First-principles data

DFT (r2SCAN) predicts that CdS (P63mc, #186) has a theoretical bandgap energy of 1.57 eV. Measurements on CdS (phase not stated) find a band gap of 2.4 eV (bulk macrocrystals).